DFT results

* monoclinic Au2Ca3Ge4 in C2/m: r2SCAN imaginary dielectric function ε2 (interband only) at 0.5 eV 23, imaginary dielectric function ε2 (interband only) at 0.75 eV 32, imaginary dielectric function ε2 (interband only) at 1 eV 28, imaginary dielectric function ε2 (interband only) at 1.25 eV 17, imaginary dielectric function ε2 (interband only) at 1.5 eV 13, imaginary dielectric function ε2 (interband only) at 2 eV 16
* LiSnN in C2/m: r2SCAN+rVV10 imaginary dielectric function ε2 (interband only) at 0.5 eV 0.43, imaginary dielectric function ε2 (interband only) at 0.75 eV 3.3, imaginary dielectric function ε2 (interband only) at 1 eV 5.2, imaginary dielectric function ε2 (interband only) at 1.25 eV 6.5, imaginary dielectric function ε2 (interband only) at 1.5 eV 7.7, imaginary dielectric function ε2 (interband only) at 2 eV 7.5
* monoclinic Sn3PtSr2 in Cm: r2SCAN imaginary dielectric function ε2 (interband only) at 3 eV 15, imaginary dielectric function ε2 (interband only) at 5 eV 5.8
* L12 Ni3Co in Pm-3m: r2SCAN imaginary dielectric function ε2 (interband only) at 0.5 eV 57, imaginary dielectric function ε2 (interband only) at 0.75 eV 47, imaginary dielectric function ε2 (interband only) at 1 eV 36, imaginary dielectric function ε2 (interband only) at 1.25 eV 30, imaginary dielectric function ε2 (interband only) at 1.5 eV 31, imaginary dielectric function ε2 (interband only) at 2 eV 21
* triclinic Pt6BaSi4 in P1: r2SCAN imaginary dielectric function ε2 (interband only) at 0.5 eV 70, imaginary dielectric function ε2 (interband only) at 0.75 eV 51, imaginary dielectric function ε2 (interband only) at 1 eV 35, imaginary dielectric function ε2 (interband only) at 1.25 eV 29, imaginary dielectric function ε2 (interband only) at 1.5 eV 23, imaginary dielectric function ε2 (interband only) at 2 eV 16
* orthorhombic AlZn2CuLa in Imm2: r2SCAN imaginary dielectric function ε2 (interband only) at 3 eV 8.3, imaginary dielectric function ε2 (interband only) at 5 eV 8.0
* tetragonal PdCaAs in I41md: r2SCAN imaginary dielectric function ε2 (interband only) at 0.5 eV 49, imaginary dielectric function ε2 (interband only) at 0.75 eV 15, imaginary dielectric function ε2 (interband only) at 1 eV 15, imaginary dielectric function ε2 (interband only) at 1.25 eV 6.5, imaginary dielectric function ε2 (interband only) at 1.5 eV 10, imaginary dielectric function ε2 (interband only) at 2 eV 13
* Y5MgAg6 in Immm: r2SCAN imaginary dielectric function ε2 (interband only) at 0.5 eV 104, imaginary dielectric function ε2 (interband only) at 0.75 eV 41, imaginary dielectric function ε2 (interband only) at 1 eV 22, imaginary dielectric function ε2 (interband only) at 1.25 eV 13, imaginary dielectric function ε2 (interband only) at 1.5 eV 9.0, imaginary dielectric function ε2 (interband only) at 2 eV 5.9
* NbWMo4 in C2/m: r2SCAN imaginary dielectric function ε2 (interband only) at 3 eV 23, imaginary dielectric function ε2 (interband only) at 5 eV 22
* AuSbSe in Pmn21: r2SCAN+rVV10 imaginary dielectric function ε2 (interband only) at 0.5 eV 5.3, imaginary dielectric function ε2 (interband only) at 0.75 eV 8.2, imaginary dielectric function ε2 (interband only) at 1 eV 14, imaginary dielectric function ε2 (interband only) at 1.25 eV 21, imaginary dielectric function ε2 (interband only) at 1.5 eV 30, imaginary dielectric function ε2 (interband only) at 2 eV 18
* orthorhombic Al5Ag7Sr in Imm2: r2SCAN imaginary dielectric function ε2 (interband only) at 3 eV 9.8, imaginary dielectric function ε2 (interband only) at 5 eV 4.4
* monoclinic SnIn5 in C2/m: r2SCAN imaginary dielectric function ε2 (interband only) at 3 eV 6.2, imaginary dielectric function ε2 (interband only) at 5 eV 1.2